DFT results

CaCu2O4 [Pbcm] by r2SCAN+U -> bulk modulus 81 GPa
InSbS [C2/m] by DFT-HSE06 -> calculated least direct gap 1.89 eV, calculated band gap with spin-orbit coupling 1.34 eV
baddeleyite-type NbON [P21/c], (111) slab by DFT-r2SCAN -> surface energy 1.4 J/m²
SrSe3 [Pca21] by r2SCAN+rVV10 -> density 4.75 g/cm³, energy above competing phases 48 meV/atom, cohesive energy 3.66 eV/atom
Sc4ZrP5 [P63/mmc] by DFT-PBEsol -> formation energy -1.5 eV per atom
SrLaCeN3 [P3m1], (10-12) surface by DFT-r2SCAN -> surface energy 0.7 J/m²
CuNi2O3 [C2/m] by r2SCAN+U+rVV10 -> volume 9 Å³ per atom
SrAlSiN3 [Cc] by DFT-HSE06 -> calculated band gap 4.6 eV
Nd2HPO2 [Cmcm] by r2SCAN+D4 (remark: 4f moments left out) -> magnetic moment 0.0 μB per atom
SmY2Ta3O12 [P2/c] by DFT-r2SCAN -> formation energy -3.6 eV per atom
ScSnS3 [P3112] by DFT-r2SCAN -> bulk modulus 43 GPa
HgPtTe2Cl2 [P3121] by r2SCAN+rVV10 -> volume 27 Å³ per atom
NF3 [R3m] by DFT-r2SCAN -> density 1.93 g/cm³, energy above competing phases -483 meV/atom, cohesive energy 2.38 eV/atom
SiC3 [F-43m] by DFT-r2SCAN -> magnetic moment 0.0 μB per atom
Cs2SnBrCl5 [I4mm] by DFT-r2SCAN -> shear modulus 6 GPa, Young's modulus 16 GPa
MgGa2Te2Se2 [R-3m] by r2SCAN+rVV10 -> volume 28 Å³ per atom
NaCuO2 [Cmcm], temperature: 300 by Boltzmann equation in the hybrid HSE06 -> mean lattice thermal conductivity at 300 K by the Boltzmann equation in HSE06 14.73 W/(m K), lattice thermal conductivity in HSE06 at 300 K in the worst direction 4.10 W/(m K), ratio of the lattice thermal conductivity in HSE06 at 300 K in the best direction to that in the worst 8.6, mean width of the phonons, as a share of their frequency, in HSE06 at 300 K 2.2 %, share of the lattice thermal conductivity that is tunnelling between modes at 300 K by the Boltzmann equation in HSE06 2.40 %
Cu3GeS4 [I-42m], (104) slab by r2SCAN+rVV10 -> work function 5.5 eV
BeGaAsTe [P3m1] by r2SCAN+rVV10 -> shear modulus 44 GPa, Young's modulus 109 GPa
Ni2CoIr3S8 [R-3m] by DFT-r2SCAN -> density 7.38 g/cm³, energy above competing phases 15 meV/atom, cohesive energy 4.69 eV/atom, states at Fermi level 0.49 per eV per atom
Mg2RuO4 [Fd-3m], (310) slab by DFT-r2SCAN (remark: perhaps lowered by a distortion) -> surface energy 1.0 J/m²
Ti2Te3 [P63/mmc] by rev-vdW-DF2 -> formation energy -0.7 eV per atom
CsTlTi4V6O24 [R-3] by DFT-HSE06 -> magnetic moment 0.0 μB per atom
γ-Y2Si2O7 [P21/c] by r2SCAN, quasi-harmonic to first order -> mean linear thermal expansion at 300 K by r2SCAN 1.6 10⁻⁶/K, mean linear thermal expansion from 300 to 1000 K by r2SCAN 2.8 10⁻⁶/K, mean Grüneisen parameter at 300 K by r2SCAN 0.30, thermal pressure coefficient at 300 K by r2SCAN 0.66 MPa/K; vs lab value: linear thermal expansion coefficient 4 10⁻⁶/K (γ, approximate)